Simulation summary

amorphous 4:1:1 indium-gallium-zinc oxide, O atom (bonded to 3 In and 2 Zn; 2.73 Å from the defect) at interstitial H (charge -1; as H on metal; nearest metals Ga at 1.6 Å, In at 2.0 Å, In at 3.1 Å, In at 3.3 Å and In at 3.4 Å) by r²SCAN (remark: not checked against measurements; a learned potential made the glass; usually not the lowest form at this charge; includes a lasting rearrangement of the glass; without the cell's charged background, about 0.2 eV higher per unit of positive charge; with the core hole its sign may differ) -> initial-state O 1s binding-energy shift (relative to its element's mean in the defect-free film) 0.06 eV, initial-state O 1s binding-energy shift (relative to the same atom without the defect) 0.11 eV